Simulation summary

* diffusion of Ru within the plane of the Σ3 (112)/[1-10] symmetric tilt GB of FCC Cu: PBEsol (remark: the same calculation in r2SCAN missed its lab check) segregation energy from its most stable site in bulk Cu (negative if bound) -0.08 eV